Relaxed structures from a DFT study of these cases:
- C on O's site with added H near the interface of amorphous SiO2 on amorphous InGaZnO4
- C on O's site near the interface of amorphous SiO2 on amorphous InGaZnO4

They can include metastable forms and reference structures, such as a clean host or a free molecule. Learned potentials proposed many of the starting structures, and made any amorphous part.

A periodic cell (CGa20HIn20O149Si35Zn20, charge +7), relaxed in r2SCAN:
246
Lattice="11 0 0 0 11 0 0 0 26.3236" pbc="T T T"
O 4.563 10.158 0.032
In 5.564 5.649 0.12
Si 9.01 9.904 0.132
O 6.587 1.701 0.329
O 4.623 3.696 0.331
Zn 0.525 5.614 0.258
O 2.086 2.219 0.452
O 1.632 7.422 0.506
O 1.933 10.22 0.587
Ga 6.256 10.958 0.584
Zn 8.684 2.027 0.68
O 9.601 5.879 0.771
O 9.951 8.793 0.871
O 8.889 0.171 1.159
Zn 2.918 3.733 1.442
Ga 0.742 8.75 1.62
O 1.144 4.622 1.832
O 6.82 6.683 1.804
H 3.038 7.538 1.845
In 1.805 0.833 1.958
Zn 4.379 9.589 2.026
In 8.981 7.254 2.099
O 9.143 3.055 2.216
O 4.865 5.768 2.209
O 6.104 10.473 2.348
O 3.197 8.209 2.523
C 5.803 6.534 2.607
Ga 10.807 3.599 2.736
O 0.062 7.466 2.938
Zn 8.063 10.678 2.933
O 0.807 10.124 2.998
O 3.435 10.96 3.143
O 3.189 3.07 3.23
O 6.068 2.229 3.328
O 8.548 8.893 3.336
O 0.703 1.999 3.35
Zn 7.906 2.76 3.633
Zn 1.016 5.85 3.611
O 5.694 7.172 3.709
Ga 4.81 3.285 4.094
O 10.565 4.665 4.204
Zn 3.758 7.265 4.176
In 5.3 0.438 4.26
Ga 2.214 10.069 4.253
O 8.476 0.892 4.378
O 2.594 5.9 4.62
In 10.601 0.724 4.695
In 10.103 8.229 4.727
Zn 7.093 8.365 4.658
Ga 2.386 2.276 4.8
O 8.4 6.918 4.818
O 5.893 9.704 5.166
O 4.184 1.905 5.325
O 2.821 8.711 5.27
O 1.74 0.534 5.355
O 7.544 3.453 5.444
O 4.921 4.607 5.387
O 10.491 9.95 5.741
O 1.844 3.554 6.026
Zn 10.899 3.981 5.998
In 8.052 5.351 5.998
O 0.26 7.128 6.077
O 10.236 2.105 6.234
Ga 3.112 4.978 6.174
In 8.133 1.607 6.442
Ga 1.901 7.766 6.572
Ga 5.596 3.712 6.899
Zn 5.062 8.911 6.874
O 4.104 10.502 7.051
O 6.128 1.976 7.248
O 9.704 5.069 7.242
O 6.619 7.815 7.213
O 2.937 6.464 7.284
In 2.096 10.835 7.4
Ga 10.376 6.766 7.687
Zn 10.14 10.065 7.685
O 3.955 4.059 7.753
O 6.807 4.918 7.765
Ga 4.78 0.932 7.933
O 8.09 10.801 7.862
O 9.408 8.286 8.023
O 1.657 8.852 8.108
Zn 10.654 2.022 8.239
Ga 7.694 8.956 8.19
O 0.389 0.279 8.432
O 8.702 2.303 8.431
O 3.054 1.415 8.524
Ga 2.64 3.211 8.683
Zn 5.941 6.69 8.791
O 0.816 3.46 8.859
Ga 7.985 3.959 8.918
O 4.487 8.033 8.941
O 0.562 6.354 8.999
Ga 7.45 1.016 9.382
In 2.562 7.156 9.39
O 5.641 0.39 9.467
Ga 10.903 4.812 9.769
O 7.128 8.905 9.934
O 6.846 2.957 9.974
O 9.033 5.04 9.962
Zn 1.07 9.624 10.112
In 5.078 9.514 10.286
O 3.322 3.136 10.478
O 6.319 6.049 10.633
Zn 5.185 3.423 10.701
O 3.529 5.843 10.685
O 3.053 10.158 10.765
O 10.429 10.303 10.751
O 8.018 0.53 11.046
In 2.876 1.155 11.062
O 1.539 8.053 11.189
O 9.767 2.6 11.382
O 0.599 5.009 11.438
Ga 8.017 5.81 11.424
In 8.611 9.453 11.358
Zn 2.469 4.491 11.633
Ga 10.459 0.9 11.748
Ga 4.882 6.494 11.756
O 9.028 7.287 11.825
O 1.139 1.647 11.995
In 7.803 2.465 12.002
O 4.842 8.359 12.121
O 5.678 2.355 12.268
In 0.264 6.892 12.475
O 7.53 4.506 12.63
Zn 10.652 3.807 12.674
In 2.689 8.915 12.896
O 3.51 1.114 13.072
O 7.648 9.353 13.224
O 4.592 5.438 13.261
O 9.85 10.99 13.302
O 2.277 6.79 13.445
O 5.861 0.009 13.497
Si 5.049 1.416 13.495
O 2.365 4.105 13.541
O 10.166 5.503 13.662
O 10.524 8.415 13.732
Ga 5.771 9.071 13.722
Zn 8.629 7.791 13.835
O 1.367 10.301 13.782
Zn 7.818 0.095 14.138
In 1.8 1.918 14.096
O 8.136 2.025 14.124
Si 3.085 5.495 14.051
O 10.775 2.626 14.176
In 6.126 4.064 14.211
Si 10.83 9.957 14.151
O 6.466 7.479 14.427
O 4.023 9.142 14.559
O 5.182 2.358 14.769
Si 9.413 2.537 15.051
Si 9.729 5.428 15.226
O 8.993 4.027 15.522
O 8.611 6.635 15.472
O 3.379 5.609 15.607
Si 6.936 6.646 15.749
O 10.307 10.111 15.689
O 6.401 5.166 15.818
O 2.03 1.975 16.059
O 0.028 5.628 16.124
Si 3.971 9.64 16.146
O 5.331 10.532 16.199
O 9.665 1.586 16.312
O 7.832 10.794 16.376
O 2.671 10.478 16.557
Si 9.446 0.034 16.705
O 4.306 3.638 17.061
Si 3.511 5.023 17.119
O 6.573 7.41 17.108
O 4.143 8.403 17.147
Si 6.424 0.136 17.218
Si 2.374 0.952 17.235
O 6.221 1.72 17.442
O 2.005 4.862 17.697
Si 0.525 5.506 17.653
Si 5.164 7.421 17.93
Si 4.873 2.463 17.995
O 4.394 6.016 18.045
O 3.706 1.345 18.097
O 0.575 7.025 18.213
O 9.788 10.785 18.244
O 1.155 0.879 18.297
O 10.47 4.615 18.508
O 6.371 10.387 18.64
Si 10.784 0.749 19.123
O 9.952 2.131 19.32
O 5.258 3.12 19.44
O 5.604 7.965 19.392
Si 1.071 7.445 19.676
O 2.563 8.087 19.661
Si 10.219 3.647 19.774
Si 5.796 9.506 19.856
O 3.005 4.224 20.288
O 0.068 8.506 20.365
O 4.327 9.925 20.426
O 0.088 0.121 20.58
Si 4.55 3.949 20.606
O 1.118 6.122 20.604
O 0.533 3.581 20.715
O 8.992 4.249 20.719
O 5.221 5.407 20.935
Si 3.241 8.839 20.926
Si 1.651 4.675 21.018
O 6.786 9.634 21.126
Si 0.481 9.749 21.316
O 2.055 9.611 21.721
O 3.923 7.67 21.89
O 4.635 3.121 22.011
Si 4.923 6.431 22.126
O 6.123 1.002 22.17
Si 8.641 4.038 22.263
O 7.215 3.373 22.542
Si 6.668 10.522 22.465
O 1.897 4.759 22.622
O 6.36 7.056 22.608
O 10.672 9.647 22.713
Si 5.893 2.462 22.756
O 9.865 3.258 22.962
O 8.187 10.675 23.016
O 8.499 5.458 23.263
O 4.356 5.559 23.449
Si 7.672 6.861 23.495
O 8.646 8.131 23.536
Si 9.307 9.648 23.503
O 5.692 9.906 23.613
Si 2.902 4.896 23.827
O 5.564 2.434 24.365
Si 10.51 3.115 24.428
O 0.704 2.043 24.497
O 2.923 3.465 24.611
O 2.925 0.678 24.855
O 2.338 6.032 24.908
O 2.789 8.881 24.861
O 10.893 4.613 25
In 5.834 8.562 25.018
O 9.662 10.136 25.026
Si 2.185 2.116 25.129
O 7.058 6.77 25.067
O 9.23 2.772 25.388
In 8.794 4.929 25.499
Si 2.742 7.428 25.606
Si 3.005 10.29 25.66
Si 5.846 2.923 25.855
O 6.916 4.181 25.924
O 4.367 7.307 26.038
O 7.359 9.554 26.272

A periodic cell (CGa20HIn20O149Si35Zn20, charge +7), relaxed in r2SCAN:
246
Lattice="11 0 0 0 11 0 0 0 26.3236" pbc="T T T"
O 4.569 10.155 0.143
Si 8.947 9.811 0.179
Zn 0.555 5.638 0.275
In 5.659 5.634 0.264
O 6.575 1.716 0.358
O 4.634 3.729 0.396
O 2.131 2.158 0.509
O 1.755 7.307 0.607
Ga 6.267 10.972 0.57
Zn 8.653 2.02 0.746
O 1.965 10.136 0.721
O 9.662 5.774 0.904
O 9.683 8.676 1.004
O 8.87 0.145 1.158
Zn 2.918 3.658 1.489
O 1.19 4.606 1.843
O 6.785 6.814 1.835
Ga 1.391 8.597 1.942
In 1.747 0.781 2.01
O 9.09 3.154 2.224
In 9.042 7.183 2.248
Zn 4.479 9.711 2.174
O 6.22 10.595 2.381
O 5.133 5.549 2.545
Ga 10.796 3.602 2.667
C 5.924 6.553 2.761
O 3.122 8.581 2.817
O 0.229 7.48 2.969
Zn 8.24 10.712 2.967
O 3.529 0.273 3.152
O 0.569 1.96 3.201
O 6.081 2.647 3.159
O 0.94 10.062 3.307
O 3.17 3.28 3.413
Zn 1.145 5.799 3.549
O 8.567 8.902 3.647
Zn 7.924 2.977 3.713
O 5.772 7.305 3.783
Ga 4.877 3.807 3.874
In 5.474 0.836 4.074
Zn 3.802 7.376 4.148
O 10.689 4.65 4.191
H 9.418 5.554 4.216
O 8.629 6.201 4.191
Ga 2.579 10.137 4.326
O 8.461 1.045 4.389
In 10.457 8.66 4.559
Zn 7.004 8.828 4.739
In 10.785 0.904 4.806
O 2.546 6.168 4.768
Ga 2.726 2.345 5.065
O 5.589 10.034 5.077
O 2.008 0.623 5.446
O 4.562 2.266 5.423
O 4.963 4.916 5.38
O 7.436 3.622 5.545
O 3.054 8.819 5.568
O 10.427 10.211 5.872
O 0.146 7.337 6.009
Zn 10.915 4.155 6.062
In 7.752 5.718 6.064
O 1.972 3.654 6.153
Ga 3.197 5.108 6.203
O 10.294 2.294 6.251
In 8.213 1.69 6.445
Ga 1.861 7.731 6.513
O 6.847 7.955 6.564
Ga 5.661 3.631 6.654
Zn 4.921 8.799 6.686
O 9.563 5.31 7.089
O 6.287 2.019 7.379
O 2.558 6.324 7.408
In 2.252 10.766 7.639
Ga 10.303 6.927 7.652
O 4.358 10.305 7.68
O 4.152 4.271 7.812
O 6.705 4.967 7.787
Zn 10.136 10.182 7.844
O 8.05 10.894 7.848
Ga 4.897 1.01 7.946
O 3.162 1.641 7.977
Ga 7.602 9.003 7.967
O 9.331 8.414 8.066
O 1.551 8.816 8.067
Zn 10.722 2.111 8.248
O 8.774 2.393 8.428
O 0.467 0.391 8.48
Ga 2.656 3.334 8.461
O 4.46 7.789 8.661
O 0.829 3.627 8.76
Ga 7.936 4.014 8.857
Zn 5.212 5.959 8.917
O 0.346 6.513 9.084
Ga 7.489 1.111 9.381
In 2.39 7.202 9.387
O 5.561 0.692 9.679
O 6.936 9.061 9.673
Ga 10.838 4.872 9.759
O 8.973 5.06 9.941
In 4.871 9.508 9.873
O 6.914 2.998 10.014
O 2.869 10.343 10.05
Zn 0.966 9.636 10.152
O 3.25 3.005 10.312
Zn 5.132 2.657 10.496
O 3.54 5.863 10.521
O 6.244 6.194 10.649
O 10.26 10.223 10.611
O 8.112 0.597 11.042
In 2.676 1.105 11.028
In 8.425 9.38 11.16
O 1.55 8.13 11.264
O 9.787 2.662 11.393
O 0.646 5.019 11.379
Ga 7.909 5.816 11.372
Zn 2.549 4.444 11.496
Ga 10.206 0.84 11.638
Ga 4.807 6.555 11.741
O 8.966 7.284 11.745
O 0.969 1.41 12.009
In 7.822 2.608 12.026
O 4.628 8.448 12.016
O 5.687 2.297 12.297
In 0.152 6.863 12.4
Zn 10.838 3.758 12.703
O 7.447 4.586 12.661
O 3.464 0.987 12.959
O 7.539 9.332 13.047
In 2.577 8.745 13.113
O 4.433 5.448 13.184
O 9.773 10.933 13.267
O 2.262 4.023 13.392
Si 4.974 1.367 13.479
O 2.106 6.707 13.485
O 10.169 5.449 13.633
Ga 5.679 9.072 13.611
O 5.804 10.981 13.596
Zn 8.531 7.796 13.733
O 10.46 8.37 13.71
O 1.288 10.258 13.856
Zn 7.782 0.072 14.027
Si 2.941 5.389 13.998
In 1.665 1.589 14.088
O 8.101 2.002 14.097
In 5.937 4.06 14.121
Si 10.719 9.91 14.143
O 10.753 2.557 14.197
O 6.387 7.474 14.311
O 3.986 9.087 14.604
O 4.988 2.361 14.719
Si 9.368 2.51 15.043
Si 9.675 5.413 15.184
O 8.526 6.611 15.352
O 8.96 4.005 15.496
O 3.286 5.463 15.545
Si 6.852 6.629 15.64
O 6.305 5.154 15.714
O 10.206 10.073 15.674
O 2.042 1.909 16.003
O 10.923 5.646 16.151
Si 3.928 9.604 16.194
O 5.261 10.51 16.247
O 9.593 1.555 16.309
O 7.766 10.754 16.386
O 2.605 10.427 16.565
Si 9.37 0.006 16.708
O 6.497 7.394 17.002
O 4.251 3.587 17.072
Si 3.448 4.965 17.09
Si 6.378 0.102 17.241
Si 2.335 0.917 17.226
O 4.073 8.371 17.194
O 6.172 1.688 17.446
O 1.944 4.835 17.678
Si 0.455 5.471 17.667
Si 5.134 7.375 17.901
Si 4.825 2.421 18.008
O 4.356 5.973 17.98
O 3.656 1.302 18.105
O 9.749 10.75 18.238
O 1.094 0.884 18.256
O 0.512 6.969 18.274
O 10.437 4.548 18.53
O 6.342 10.361 18.668
Si 10.751 0.705 19.119
O 9.916 2.076 19.361
O 5.216 3.076 19.449
O 5.625 7.905 19.355
Si 1.018 7.374 19.738
O 2.521 7.992 19.707
Si 10.211 3.59 19.81
Si 5.778 9.442 19.863
O 3.002 4.23 20.334
O 0.029 8.445 20.43
O 4.297 9.835 20.417
O 0.11 0.059 20.553
Si 4.546 3.915 20.63
O 0.542 3.509 20.73
O 1.054 6.057 20.675
O 9.005 4.196 20.774
O 5.252 5.358 20.952
Si 3.218 8.76 20.952
Si 1.633 4.622 21.072
O 6.751 9.585 21.149
Si 0.467 9.708 21.344
O 2.041 9.543 21.751
O 3.933 7.604 21.906
O 4.639 3.073 22.026
O 6.094 0.939 22.244
Si 4.936 6.37 22.154
Si 8.652 3.973 22.317
Si 6.622 10.447 22.508
O 7.227 3.296 22.573
O 1.886 4.686 22.68
O 6.364 6.993 22.673
O 10.648 9.68 22.738
Si 5.886 2.417 22.793
O 9.877 3.194 23.019
O 8.125 10.576 23.109
O 8.506 5.384 23.311
O 4.362 5.485 23.455
Si 7.699 6.795 23.533
O 8.69 8.048 23.518
Si 9.3 9.585 23.554
O 5.609 9.814 23.616
Si 2.918 4.828 23.867
O 5.544 2.44 24.404
Si 10.522 3.092 24.489
O 0.703 2.005 24.579
O 2.941 3.391 24.651
O 2.889 0.589 24.936
O 10.919 4.599 25.032
O 2.404 5.971 24.966
In 5.854 8.498 25.034
O 2.856 8.803 24.984
O 7.124 6.734 25.12
O 9.663 10.011 25.09
Si 2.192 2.055 25.183
O 9.254 2.773 25.469
In 8.835 4.927 25.585
Si 2.837 7.336 25.708
Si 3.029 10.223 25.768
Si 5.841 2.938 25.888
O 6.937 4.169 25.961
O 4.457 7.24 26.134
O 7.287 9.58 26.229

A periodic cell (CGa20HIn20O149Si35Zn20, charge +7), relaxed in r2SCAN:
246
Lattice="11 0 0 0 11 0 0 0 26.3236" pbc="T T T"
O 4.568 10.152 0.005
In 5.585 5.672 0.232
Si 9.044 9.903 0.182
O 6.573 1.739 0.285
O 4.577 3.754 0.327
Zn 0.423 5.701 0.339
O 2.009 2.242 0.431
Ga 6.183 10.998 0.483
O 1.576 7.384 0.583
O 1.873 10.205 0.604
Zn 8.633 2.061 0.669
O 9.491 5.938 0.85
O 9.941 8.821 1.023
O 8.997 0.231 1.144
Zn 2.8 3.761 1.36
Ga 0.871 8.751 1.733
In 1.737 0.831 1.918
O 1.038 4.663 1.909
O 6.62 6.882 1.897
O 9.116 3.103 2.226
In 8.957 7.311 2.24
O 6.192 10.716 2.276
O 5.202 5.33 2.534
Zn 4.662 9.572 2.536
Ga 10.782 3.564 2.771
C 5.838 6.42 2.816
O 3.02 8.66 2.752
Zn 8.117 10.775 2.864
O 0.088 7.505 3.047
O 3.425 0.306 3.125
O 6.076 2.524 3.114
O 0.778 10.192 3.098
O 3.152 3.249 3.179
O 0.713 2.027 3.347
O 8.47 9.033 3.495
Zn 7.895 2.706 3.619
Zn 0.939 5.838 3.665
Ga 4.822 3.661 3.775
O 5.617 7.039 3.913
Zn 3.424 7.337 4.004
In 5.324 0.791 4.076
Ga 2.399 10.041 4.124
O 8.502 0.935 4.399
O 10.53 4.543 4.363
O 8.495 6.805 4.414
O 5.446 9.765 4.538
O 2.597 5.824 4.605
In 10.716 0.711 4.71
Ga 2.542 2.28 4.724
Zn 7.026 8.448 4.714
In 10.097 8.361 4.762
H 5.392 5.694 5.143
O 4.396 2.294 5.239
O 1.894 0.56 5.324
O 5.008 4.817 5.343
In 8.695 5.08 5.398
O 2.845 8.755 5.447
O 7.473 3.437 5.503
O 10.537 10.012 5.862
O 1.933 3.497 5.999
O 0.197 7.151 6.082
Ga 3.038 4.992 6.232
O 10.288 2.047 6.288
Zn 0.082 3.839 6.265
Zn 4.83 9.063 6.311
In 8.198 1.554 6.479
O 6.554 8.265 6.632
Ga 1.812 7.81 6.661
Ga 5.725 3.673 6.785
O 4.113 10.56 7.12
O 9.715 5.031 7.203
O 6.171 1.939 7.29
O 2.715 6.397 7.356
In 2.082 10.874 7.367
O 4.021 4.079 7.65
Ga 10.268 6.762 7.683
Zn 10.094 10.066 7.811
O 6.697 4.922 7.852
O 9.265 8.276 7.867
O 8.076 10.816 7.874
Ga 4.802 0.952 8.019
Ga 7.541 8.961 8.009
O 1.665 8.886 8.182
Zn 10.661 2.003 8.388
O 8.727 2.319 8.434
O 0.412 0.273 8.492
O 3.058 1.452 8.536
Ga 2.735 3.262 8.702
O 0.867 3.536 8.774
Zn 5.653 6.277 8.848
Ga 7.93 3.952 8.883
O 4.499 7.778 8.97
O 0.418 6.435 9.052
Ga 7.415 1.027 9.395
In 2.479 7.137 9.449
O 5.623 0.336 9.531
Ga 10.877 4.82 9.758
O 7.081 8.785 9.778
O 6.86 2.895 9.989
O 9.002 4.997 9.95
Zn 1.105 9.655 10.127
In 5.046 9.387 10.175
O 3.438 3.152 10.473
O 3.458 5.812 10.721
O 3.075 10.124 10.708
O 10.393 10.213 10.718
Zn 5.31 3.662 10.844
O 6.187 5.736 10.752
O 8.019 0.457 11.021
In 2.993 1.144 11.01
O 1.528 8.057 11.23
In 8.546 9.361 11.249
O 9.797 2.519 11.351
O 0.59 4.966 11.421
Ga 7.991 5.71 11.442
Zn 2.45 4.397 11.648
Ga 10.482 0.814 11.721
Ga 4.795 6.461 11.825
O 8.954 7.222 11.804
O 1.189 1.531 11.917
In 7.828 2.38 11.996
O 4.843 8.321 12.102
O 5.701 2.363 12.302
In 0.283 6.849 12.49
Zn 10.629 3.768 12.655
O 7.616 4.412 12.68
In 2.691 8.891 12.92
O 3.539 1.063 13.045
O 7.646 9.316 13.152
O 4.583 5.357 13.294
O 9.867 10.962 13.301
O 2.297 6.739 13.439
Si 5.065 1.389 13.501
O 2.338 4.049 13.55
O 5.887 10.987 13.505
O 10.192 5.467 13.662
O 10.513 8.375 13.716
Ga 5.779 9.057 13.699
Zn 8.609 7.754 13.798
O 1.361 10.268 13.808
Zn 7.847 0.039 14.113
In 1.79 1.809 14.053
O 8.14 1.977 14.127
O 10.78 2.569 14.134
Si 3.072 5.428 14.07
In 6.181 3.977 14.248
Si 10.816 9.913 14.156
O 6.473 7.474 14.427
O 4.035 9.127 14.553
O 5.169 2.308 14.794
Si 9.432 2.492 15.034
Si 9.738 5.396 15.224
O 8.611 6.597 15.447
O 9.009 3.984 15.5
O 3.341 5.586 15.624
Si 6.939 6.626 15.744
O 10.276 10.057 15.69
O 6.394 5.149 15.81
O 2.027 1.92 16.016
O 0.023 5.6 16.138
Si 3.98 9.616 16.15
O 5.329 10.518 16.208
O 9.695 1.548 16.296
O 7.827 10.784 16.383
O 2.668 10.438 16.558
Si 9.443 0.006 16.711
O 4.292 3.621 17.055
Si 3.501 5.008 17.136
O 6.587 7.379 17.111
O 4.16 8.372 17.137
Si 6.42 0.125 17.229
Si 2.365 0.921 17.216
O 6.211 1.709 17.454
O 2.001 4.848 17.727
Si 0.52 5.494 17.672
Si 5.178 7.4 17.938
Si 4.854 2.447 17.994
O 3.692 1.324 18.079
O 4.401 5.997 18.051
O 0.57 7.019 18.214
O 1.143 0.869 18.275
O 9.782 10.782 18.253
O 10.464 4.615 18.532
O 6.37 10.379 18.651
Si 10.784 0.75 19.125
O 9.964 2.137 19.334
O 5.213 3.113 19.439
O 5.618 7.957 19.395
Si 1.059 7.452 19.677
O 2.552 8.092 19.653
Si 10.214 3.652 19.805
Si 5.803 9.497 19.875
O 2.979 4.24 20.345
O 0.055 8.52 20.352
O 4.33 9.909 20.438
O 0.1 0.128 20.581
Si 4.529 3.942 20.619
O 1.099 6.141 20.62
O 8.976 4.255 20.735
O 0.515 3.603 20.763
O 5.217 5.39 20.945
Si 3.232 8.829 20.929
Si 1.628 4.704 21.072
O 6.795 9.643 21.143
Si 0.472 9.75 21.319
O 2.046 9.601 21.724
O 3.901 7.648 21.879
O 4.627 3.093 22.006
Si 4.906 6.419 22.132
O 6.108 0.971 22.248
Si 8.62 4.054 22.281
O 7.212 3.349 22.536
Si 6.666 10.489 22.512
O 6.341 7.048 22.601
O 1.862 4.823 22.68
O 10.653 9.648 22.708
Si 5.883 2.455 22.767
O 9.865 3.319 22.987
O 8.175 10.65 23.093
O 8.445 5.457 23.299
O 4.342 5.552 23.456
Si 7.629 6.873 23.515
O 8.648 8.102 23.539
Si 9.31 9.615 23.537
O 5.692 9.824 23.628
Si 2.898 4.892 23.872
O 5.536 2.502 24.37
O 0.654 2.064 24.496
Si 10.487 3.168 24.459
O 2.908 3.417 24.581
O 2.86 0.635 24.894
O 2.403 5.97 25.04
O 2.809 8.806 24.962
Si 2.142 2.091 25.11
O 10.87 4.658 25.071
O 7.017 6.793 25.092
In 5.781 8.572 25.126
O 9.71 10.038 25.067
O 9.191 2.833 25.399
In 8.766 4.989 25.526
Si 2.994 10.249 25.717
Si 2.749 7.377 25.758
Si 5.815 2.978 25.86
O 6.903 4.216 25.994
O 4.363 7.284 26.232
O 7.378 9.602 26.306

A periodic cell (CGa20HIn20O149Si35Zn20, charge +7), relaxed in r2SCAN:
246
Lattice="11 0 0 0 11 0 0 0 26.3236" pbc="T T T"
O 4.644 10.123 0.001
O 4.766 3.582 0.128
In 5.649 5.65 0.083
O 6.715 1.615 0.236
Si 9.094 9.822 0.193
Zn 0.452 5.692 0.463
O 1.598 7.363 0.516
O 2.17 2.339 0.606
Ga 6.341 10.883 0.571
Zn 8.771 1.987 0.722
O 2.054 10.283 0.65
O 9.526 5.921 0.836
O 9.994 8.75 1.022
O 8.915 0.126 1.181
O 6.749 6.632 1.82
Ga 0.897 8.56 1.883
Zn 4.218 9.538 1.943
In 1.745 0.8 2.048
Zn 2.312 3.637 2.103
O 4.788 5.68 2.139
O 8.831 3.18 2.217
O 0.761 4.676 2.161
In 8.932 7.261 2.206
O 6.114 10.347 2.295
C 5.695 6.482 2.567
O 2.816 8.437 2.703
Ga 10.465 3.512 2.927
Zn 8.114 10.578 2.925
O 0.325 1.868 3.125
O 5.917 2.21 3.122
O 10.969 7.366 3.13
O 0.773 10.097 3.075
O 3.467 10.997 3.116
O 8.443 8.829 3.5
Zn 7.747 2.537 3.639
O 3.001 2.857 3.645
O 5.495 7.155 3.634
Zn 3.492 7.083 3.863
In 5.357 0.372 4.057
Ga 4.751 3.183 4.096
Zn 0.655 5.736 4.088
Ga 2.343 9.839 4.127
O 8.503 0.803 4.354
O 10.253 4.375 4.562
In 10.681 0.55 4.681
O 8.293 6.725 4.733
Zn 6.934 8.187 4.739
O 2.437 5.903 4.819
In 9.939 8.134 4.911
O 5.826 9.702 5.102
O 1.858 0.346 5.333
O 4.928 4.508 5.34
O 4.524 1.767 5.487
Ga 2.669 1.999 5.523
O 7.359 3.13 5.524
O 2.927 8.678 5.455
In 8.257 4.989 5.738
O 10.747 9.771 5.769
O 0.184 6.814 6.028
O 1.913 3.525 6.285
Ga 3.28 4.912 6.263
O 10.295 1.765 6.372
Zn 10.933 3.617 6.362
Ga 1.906 7.423 6.45
In 8.17 1.332 6.51
Zn 4.776 8.836 6.485
Ga 5.721 3.503 6.835
O 6.309 7.783 7.096
O 9.598 4.803 7.32
O 3.142 6.397 7.34
In 2.005 10.4 7.328
O 8.244 10.456 7.403
O 6.18 1.736 7.549
O 2.849 1.409 7.642
O 6.84 4.865 7.565
Ga 10.314 6.519 7.708
Zn 10.118 9.791 7.654
O 4.083 3.874 7.754
O 9.238 7.992 7.791
O 4.101 10.072 7.766
Ga 4.598 0.836 7.908
O 1.504 8.474 7.963
Ga 7.544 8.845 7.978
Zn 10.484 1.611 8.538
O 8.595 2.22 8.479
Ga 2.506 3.06 8.461
Zn 5.798 6.55 8.59
O 0.41 10.915 8.557
O 0.65 3.186 8.829
Ga 8.041 4.02 8.769
O 0.591 5.99 8.872
In 2.4 6.979 9.415
Ga 6.898 1.448 9.467
O 4.392 7.652 9.558
O 5.111 0.684 9.708
O 6.97 9.131 9.697
Ga 10.854 4.559 9.828
O 6.704 3.279 9.918
O 9.036 5.045 9.928
In 4.862 9.59 10.083
O 3.169 2.931 10.226
Zn 0.908 9.749 10.264
Zn 4.955 3.854 10.55
O 6.328 6.099 10.478
O 3.572 5.476 10.627
O 2.862 10.184 10.837
O 7.683 0.728 10.932
O 10.288 10.538 10.889
O 1.396 8.027 11.04
In 8.396 9.703 11.165
In 3 1.159 11.261
Ga 7.988 5.917 11.299
O 9.723 2.665 11.42
O 0.558 5.008 11.444
Ga 4.804 6.708 11.414
Zn 2.352 4.253 11.566
O 8.958 7.424 11.697
Ga 10.522 1.061 11.967
In 7.697 2.616 11.977
O 1.205 1.812 12.088
O 4.814 8.544 12.069
O 5.523 2.569 12.162
In 0.171 6.985 12.416
O 7.581 4.658 12.588
Zn 10.476 3.959 12.717
In 2.709 8.963 12.87
O 4.615 5.761 13.115
O 7.609 9.558 13.067
O 3.518 1.246 13.26
O 2.221 6.907 13.363
O 5.89 0.245 13.541
O 9.871 0.151 13.47
Si 5.079 1.655 13.501
O 2.483 4.219 13.491
Ga 5.763 9.264 13.632
O 10.125 5.644 13.67
Zn 8.539 7.937 13.692
O 10.43 8.495 13.707
O 1.346 10.278 13.702
Si 3.143 5.67 13.922
Zn 7.838 0.241 14.124
O 8.166 2.176 14.081
In 6.074 4.401 14.077
In 1.833 2.21 14.183
O 10.781 2.795 14.203
Si 10.83 9.998 14.178
O 6.573 7.73 14.404
O 4.052 9.264 14.534
O 5.284 2.65 14.719
Si 9.402 2.666 15.064
Si 9.717 5.578 15.249
O 3.443 5.719 15.492
O 8.64 6.801 15.492
O 9.006 4.16 15.56
O 6.392 5.397 15.749
Si 6.98 6.859 15.727
O 10.399 10.149 15.746
O 1.988 2.141 16.148
O 0.041 5.763 16.122
Si 3.995 9.761 16.116
O 5.375 10.611 16.205
O 9.67 1.66 16.286
O 7.882 10.845 16.371
O 2.712 10.64 16.506
Si 9.496 0.102 16.695
O 4.374 3.743 16.985
Si 3.579 5.129 17.007
O 6.577 7.614 17.08
O 4.111 8.529 17.139
Si 6.478 0.201 17.213
Si 2.407 1.072 17.257
O 6.279 1.792 17.395
O 2.078 4.949 17.596
Si 0.593 5.573 17.622
Si 4.944 2.572 17.921
Si 5.162 7.549 17.885
O 4.435 6.122 17.96
O 3.76 1.477 18.082
O 9.831 10.859 18.24
O 0.649 7.053 18.275
O 1.226 0.924 18.357
O 10.576 4.637 18.48
O 6.413 10.482 18.657
Si 10.832 0.785 19.142
O 10 2.17 19.343
O 5.37 3.25 19.348
O 5.604 8.042 19.367
Si 1.152 7.46 19.735
O 2.637 8.12 19.712
Si 10.329 3.684 19.751
Si 5.857 9.564 19.856
O 3.111 4.287 20.277
O 0.142 8.51 20.429
Si 4.666 4.023 20.547
O 4.407 9.984 20.486
O 0.111 0.133 20.598
O 0.656 3.573 20.667
O 9.161 4.334 20.742
O 1.218 6.141 20.68
O 5.312 5.481 20.919
Si 1.748 4.673 21.017
Si 3.315 8.895 20.963
O 6.883 9.612 21.114
Si 0.542 9.78 21.347
O 2.123 9.671 21.746
O 4.8 3.143 21.918
O 3.991 7.717 21.936
O 6.261 0.981 22.08
Si 4.99 6.473 22.127
Si 8.793 4.076 22.269
O 7.391 3.343 22.468
Si 6.766 10.502 22.452
Si 6.053 2.454 22.628
O 1.971 4.641 22.638
O 6.424 7.085 22.635
O 10.751 9.675 22.757
O 10.017 3.344 23.027
O 8.26 10.648 23.074
O 8.563 5.464 23.295
O 4.421 5.552 23.43
Si 7.736 6.869 23.516
O 8.737 8.111 23.566
Si 9.394 9.631 23.558
O 5.758 9.924 23.595
Si 2.946 4.96 23.825
O 5.729 2.422 24.243
Si 10.595 3.162 24.515
O 0.788 2.089 24.611
O 2.995 3.552 24.745
O 2.373 6.119 24.828
O 2.801 8.915 24.93
O 3.018 0.776 24.977
In 5.847 8.565 24.998
O 7.094 6.764 25.076
O 9.765 10.062 25.094
O 10.982 4.637 25.152
Si 2.235 2.176 25.285
O 9.301 2.782 25.434
In 8.87 4.969 25.521
Si 6.094 2.844 25.718
Si 2.748 7.446 25.657
Si 3.063 10.332 25.704
H 3.994 3.585 25.799
O 7.024 4.171 25.921
O 4.394 7.293 26.046
O 7.439 9.479 26.269
